Cl substituted for Mo at the (211) twin boundary of C11b-type MoSi$_2$, 1 solute atom per 0.85 nm²
functional: r2SCAN meta-GGA
remark: not checked against measurements
Rice-Wang ΔW$_{sep}$ per solute, most favorable free-surface site on either side of the fracture (< 0 embrittling): -4.84 eV
change in work of separation per unit area (solute at its most stable site on either fracture surface): -0.91 J/m²
surface segregation energy from a substitutional site in bulk MoSi$_2$, solute at its most stable site on either fracture surface (negative if bound): -7.42 eV

Al at the Ir/TiN coincidence phase boundary with (111) planes facing each other and Ti-terminated TiN, interfacial solute density of one atom per 1.02 nm², 16:13 surface cells in coincidence at 13.9°, TiN side strained by 0.8% and 0.8%
functional: DFT (PBEsol)
remark: the same calculation in r2SCAN missed its lab check; an idealized interface, with no sites tried inside the TiN; the conductor would break within itself first
Rice-Wang strengthening energy per solute atom (positive = strengthening, negative = embrittling), solute remaining on the TiN surface: 1.54 eV

Ni atom at the [1$\bar{1}$00]-axis symmetric tilt grain boundary on the (11$\bar{2}$2) plane of hcp Ru, 1 solute atom per 0.95 nm²
functional: DFT (PBEsol)
remark: only its sign in r2SCAN was checked against measurements
Rice-Wang ΔW$_{sep}$ per solute, most favorable free-surface site on either side of the fracture (< 0 embrittling): -0.60 eV

B impurity at the coincidence-matched Rh(111)/Ta(110) (bcc) heterointerface, A = 0.75 nm² per solute, coincidence lattice of 6:5 surface meshes, azimuthal rotation 19.5°, Ta strained by -0.4% and -2.4%
functional: r2SCAN meta-GGA
remark: this method missed its lab check; an idealized interface, with no sites tried inside the Ta; the host has moments that may be an artifact; the conductor would break within itself first
ΔW$_{sep}$ per solute atom (Rice-Wang), solute on the Ta fracture surface, negative for embrittlement: 0.37 eV
work of separation with solute minus that without, per area (solute on the Ta side of the fracture): 0.08 J/m²

interstitial O at the coincidence interface of Al3Sc(111) with two sheets of graphene, one solute atom per 0.87 nm², matched at 3:16 surface cells, rotated by 30°, graphene strained by 1.8% and 1.8%
functional: r²SCAN+rVV10
remark: the same calculation in r2SCAN missed its lab check; an idealized interface, with no sites tried inside the graphene
Rice-Wang strengthening potency per solute atom for solute remaining on graphene after fracture (negative for an embrittler): 5.64 eV
change in the work of separation per area (solute on the graphene fracture surface): 1.04 J/m²

Cu at the Mo/TaN coincidence phase boundary, (110) plane of Mo against the Ta-terminated (0001) plane of WC-type TaN, interfacial solute density of one atom per 1.05 nm², 15:14 surface cells in coincidence at 0.4°, TaN side strained by 1.4% and -0.7%
functional: r2SCAN meta-GGA
remark: this method missed its lab check; an idealized interface, with no sites tried inside the TaN; the host has moments that may be an artifact
ΔW$_{sep}$ per solute atom (Rice-Wang), solute on the Mo fracture surface, negative for embrittlement: -0.51 eV
work of separation with solute minus that without, per area (solute on the Mo side of the fracture): -0.08 J/m²

tetragonal MoSi$_2$(110)/TiN(111) CSL heterointerface (Ti-terminated TiN) with interstitial O, interfacial solute density of one atom per 0.71 nm², 4:9 surface cells in coincidence at 0.1°, TiN side strained by 0.9% and 0.6%
functional: r2SCAN meta-GGA
remark: this method missed its lab check; an idealized interface, with no sites tried inside the TiN; the conductor would break within itself first
Rice-Wang strengthening energy per solute atom (positive = strengthening, negative = embrittling), solute remaining on the MoSi$_2$ surface: -0.82 eV
ΔW$_{sep}$/A, solute on the MoSi$_2$ fracture surface: -0.19 J/m²

palladium solute at the Σ3[1$\bar{1}$0](111) symmetrical tilt grain boundary in body-centered cubic molybdenum, 1 solute atom per 0.69 nm²
functional: RPBE
remark: only its sign in r2SCAN was checked against measurements
Rice-Wang ΔW$_{sep}$ per solute, most favorable free-surface site on either side of the fracture (< 0 embrittling): -0.51 eV

Si-site B at the (131) twin boundary in the C54 phase of TiSi$_2$, Γ = 1/0.73 atoms/nm², orthorhombic axes labelled so that a < b < c
functional: RPBE
remark: not checked against measurements
Rice-Wang ΔW$_{sep}$ per solute, most favorable free-surface site on either side of the fracture (< 0 embrittling): -0.14 eV

interstitial H at the Σ5 (210)[001] symmetric tilt grain boundary in L12 Al3Sc, one solute atom per 1.12 nm²
functional: r2SCAN meta-GGA
remark: not checked against measurements
effect of solute on work of separation, per solute atom, Rice-Wang (positive = cohesion-enhancing, negative = embrittling), without solute rearrangement to other surface sites: -0.59 eV
work of separation with solute minus that without, per area (solute not moved to another surface site after cleavage): -0.08 J/m²
bulk-to-free-surface segregation energy of an interstitial solute in Al$_3$Sc, solute left as cleaved (negative ⇒ segregation favoured): -1.06 eV

B (interstitial) at the TiSi$_2$(001)∥TiN(111) coincidence interface (Strukturbericht C54 TiSi$_2$, Ti-terminated TiN), one solute atom in 1.38 nm², cells matched 7:19 at the surfaces, in-plane twist 4.2°, TiN strains -3.1% and -3.6%, abc setting ordered shortest to longest
functional: DFT (PBEsol)
remark: the same calculation in r2SCAN missed its lab check; an idealized interface, with no sites tried inside the TiN; the host has moments that may be an artifact; the interface was relaxed in a higher electronic state; the conductor would break within itself first
Rice-Wang strengthening energy per solute atom (positive = strengthening, negative = embrittling), solute remaining on the TiSi$_2$ surface: 0.33 eV

interfacial Th at coincident Ir(111)/w-AlN(000$\bar{1}$) (N-terminated), interfacial solute density of one atom per 0.77 nm², 4:3 surface cells in coincidence at 30°, AlN side strained by 1% and 1%
functional: DFT (PBEsol)
remark: the same calculation in r2SCAN missed its lab check; an idealized interface, with no sites tried inside the AlN
ΔW$_{sep}$ per solute atom (Rice-Wang), solute on the Ir fracture surface, negative for embrittlement: -2.40 eV

S substitution for Si at the (114)[1$\bar{1}$0] symmetric tilt GB in C11b-type WSi$_2$, 1 solute atom per 0.82 nm²
functional: r2SCAN meta-GGA
remark: not checked against measurements
Rice-Wang ΔW$_{sep}$ per solute, most favorable free-surface site on either side of the fracture (< 0 embrittling): -1.76 eV
change in work of separation per unit area (solute at its most stable site on either fracture surface): -0.35 J/m²
surface segregation energy from a substitutional site in bulk WSi$_2$, solute at its most stable site on either fracture surface (negative if bound): -3.34 eV

Mg at the coincidence interface of Cu(111) with N-terminated TiN(111), one solute atom per 0.66 nm², matched at 4:3 surface cells, rotated by 30°, TiN strained by -2.4% and -2.4%
functional: r2SCAN meta-GGA
remark: this method missed its lab check; an idealized interface, with no sites tried inside the TiN; the two sides sheared, so it depends on the coverage
Rice-Wang strengthening energy per solute atom (positive = strengthening, negative = embrittling), solute remaining on the TiN surface: -1.66 eV
ΔW$_{sep}$/A, solute on the TiN fracture surface: -0.40 J/m²

H solute atom in the Σ7 (321)/[$\bar{1}$11] symmetric tilt GB in face-centred cubic Rh, 1 solute atom per 0.81 nm²
functional: DFT (PBEsol)
remark: only its sign in r2SCAN was checked against measurements
effect of solute on work of separation, per solute atom, Rice-Wang (positive = cohesion-enhancing, negative = embrittling), without solute rearrangement to other surface sites: -0.47 eV

substitutional Ti at the Al site of the Σ5 (310)[001] symmetric tilt grain boundary in CsCl-type NiAl, 1 solute atom per 0.78 nm²
functional: RPBE
remark: not checked against measurements
Rice-Wang ΔW$_{sep}$ per solute, most favorable free-surface site on either side of the fracture (< 0 embrittling): 0.08 eV